DFT results

Within DFT (PBEsol), Co4GeSi in R-3m is found to have a calculated energy band gap of 0.00 eV.
Within HSE06@PBE, Zn8S7Se in P3m1 is found to have a calculated energy band gap of 2.51 eV.
Rb2PtH6 in Fm-3m was studied in HSE06@PBE, where its calculated energy band gap equals 5.00 eV.
Within DFT (PBE), Nb2F in Fmmm is found to have a calculated energy band gap of 0.00 eV.
Within HSE06@PBE, In3GaO6 in R3 is found to have a calculated energy band gap of 2.62 eV.
Within DFT (PBE), MgZn5O6 in R3 (-2% biaxial strain in the (0001) plane) is found to have a calculated energy band gap of 1.10 eV.
When unstrained NaI (Fm-3m) is measured, the band gap is 5.89 eV. NaI in Fm-3m (-1.2% biaxial strain in the (001) plane) was studied in HSE06@PBE, where its calculated energy band gap equals 4.70 eV.
Within DFT (r2SCAN), GeSi2O6 in C222 (+3% biaxial strain in the (001) plane) is found to have a calculated energy band gap of 5.17 eV.
Within DFT (PBE), CoAgCuAl in I-4m2 (+2% biaxial strain in the (001) plane, other dimensions held) is found to have a calculated energy band gap of 0.00 eV.
Within hybrid DFT (HSE06), Al2PSb in R3m (+0.8% biaxial strain in the (0001) plane) is found to have a calculated energy band gap of 1.07 eV.
Ga5AlN6 in R3 was studied in DFT (PBE), where its calculated energy band gap equals 2.10 eV.
Within GW (G0W0 from PBE), Ga2GeSiO7 in Cm (on the lattice of In2GeSiO7) is found to have a calculated energy band gap of 3.39 eV.